PBEsol run on Mo4RuCo (R-3m), at 6 GPa finished: lattice constant a = 3.628 Å, lattice constant c = 24.45 Å, density = 9.723 g/cm³, mean distance to the nearest neighbour = 2.448 Å, shortest distance from Mo to its first shell of neighbours = 2.396 Å, longest distance from Mo to its first shell of neighbours = 3.130 Å
PET-OMat-S (machine-learned potential) run on Y2In3BAs6 (Cm) finished: volume = 26.8 Å³ per atom
PET-OMAD-S (machine-learned potential) run on NiAu2O4 (I41/a) finished: elastic constant C44 = 35.47 GPa, Poisson's ratio (Hill average) = 0.341, longitudinal speed of sound in a polycrystal = 4.576 km/s, transverse speed of sound in a polycrystal = 2.246 km/s, elastic Debye temperature = 331.9 K
MACE-MPA-0+D3(BJ) (machine-learned potential) run on rhombohedral ordered In0.5Ga0.5AlO3 (No. 146) finished: bulk modulus = 207 GPa
LDA run on Mg10GeBi (C2) finished: density of states within about 0.4 eV of the Fermi level = 0.420 states/eV per atom
r2SCAN run on tetragonal RbCuAlN2 (No. 115) finished: magnetic moment = 0.20 μB per atom
CHGNet 0.3.0 (machine-learned potential) run on trigonal Ti8Al4CN3 (No. 164), (0001) plane strained biaxially by -1% finished: energy relative to the unstrained cell = 1.401 meV/atom, mean in-plane stress, positive in tension = -1.953 GPa
PBEsol run on orthorhombic Pb3ZrSn2O9 (No. 65) (remark: doubtful) finished: hole mass (harmonic mean over directions) = 1.741 m_e
PBEsol run on rhombohedral Ga2CS (No. 160), uniaxially strained by -1% along [0001] finished: mean transverse strain = 0.148 %
rSCAN run on tetragonal PbCdSTe (No. 123) finished: density of states within about 0.2 eV of the Fermi level = 0.110 states/eV per atom
SevenNet-0 (machine-learned potential) run on tetragonal MnCoPt (No. 107), (100) plane strained biaxially by +1% finished: energy relative to the unstrained cell = -0.247 meV/atom, mean in-plane stress, positive in tension = -0.126 GPa
SevenNet-0 (machine-learned potential) run on rhombohedral ordered PbS0.25Se0.25Te0.5 (No. 160) finished: volume = 31.9 Å³ per atom
LDA run on MoSSe, two-dimensional structure (remark: doubtful) finished: ionization energy = 6.23 eV
PBEsol run on Ru2CoAg (Pmmm) (remark: doubtful) finished: mean Fermi velocity = 2.544 10⁵ m/s
rVV10 run on WMoSe2Te2 (P3m1) finished: lowest optical phonon at the zone centre (negative if imaginary) = 14.30 cm⁻¹
r2SCAN run on orthorhombic ordered YIn1.5Al0.5N3 (No. 38) finished: electron effective mass = 0.15 electron masses